Calculated properties

[PBEsol ΔSCF on HSE06 geometries] SiO2 on 4H-SiC(11-20), Si atom (bonded to 3 O at 1.61 to 1.67 Å and 1 Si at 2.37 Å; 1.1 Å from the defect's centre; 2.1 Å into the amorphous SiO2 from the interface) at an O vacancy (charge -2; 2.0 Å into the amorphous SiO2 from the interface) in a stack (remark: atoms' shifts narrowly missed their lab check; one small model of the interface; its carriers may lie in a trap of the stack's own; the defect has rebonded away from its first site; the frozen core made Si's shifts 12% too large in test molecules; includes this model's interface dipole): final-state contribution to the Si 2p core-level shift relative to the mean line inside defect-free 4H-SiC = 0.85 eV